Calculated properties

Compound  Space group  System  Functional  Remark  Result  observed
Pd2In  Pnma  -  HSE12s  -  computed band gap 0.00 eV  -
Cd2HgSe3  R3  neutral Cd-on-Hg antisite (site 2 of 2), 24-atom cell, from the pure elements  r²SCAN  -  formation energy E_f -1.04 eV  -
Zr3TaC2N2  R-3m  (11-20) slab, 6.4 Å film  PET-OMAD-S (machine-learned potential)  -  specific surface energy 3.20 J/m^2  -
AuGa5Te8  P-42m  neutral Li interstitial, 28-atom cell, from the pure elements  r²SCAN  -  formation energy E_f -0.70 eV  -
LaLuO3  P3m1  (11-20) surface, 5.6 Å film  HSE  -  computed minimum vertical band gap 3.967 eV  bulk LaLuO3 (perovskite, Pnma): optical gap = 5.6 eV
Cd6ZnS7  I-4m2  neutral vacant S site (site 1 of 4), 28-atom cell, from the pure elements  GGA-PBEsol  -  formation energy E_f 2.59 eV  -
CdAs2  P21/c  (001) slab, 8.2 Å film  GGA-PBEsol  -  ionisation energy 4.62 eV  -
TiCoAl4  Amm2  (010) slab, 5.9 Å film  DFT-LDA  -  work function Φ 4.16 eV  -
Cs2NaTiBr6  Fm-3m  -  GGA-PBEsol  without LO-TO splitting  highest-frequency Γ mode without LO–TO splitting 246 1/cm  -
CrPd2O6  -  neutral Cr antisite on the Pd site in a sheet, 27-atom cell  PBEsol+U  doubtful  work function Φ 7.58 eV  -
Sn2CdS3  I4/mmm  -  HSE  -  cell volume per atom 23.9 Å³ per atom  -
Nb4B2SnGe  P-6m2  neutral Sn-on-Ge antisite, 32-atom cell, from the pure elements  HSE  doubtful: it includes the strain energy of another functional's geometry  formation energy E_f 0.76 eV  -
BeTlCl3  C2/m  -  HSE  -  computed minimum vertical band gap 5.377 eV  -
Mg4Pt2InAl  P-6m2  (11-20) slab, 4.5 Å film  GGA-PBEsol  -  average DOS within approximately ±0.2 eV of the Fermi level 0.637 states/eV per atom  -
Ag3Al4  R-3m  (11-20) slab, 7.4 Å film  r²SCAN  -  specific surface energy 1.00 J/m^2  -
Ti2Ag  I4/mmm  (100) slab, 7.3 Å film  r²SCAN+D3(BJ)  -  average DOS within approximately ±0.2 eV of the Fermi level 1.182 states/eV per atom  -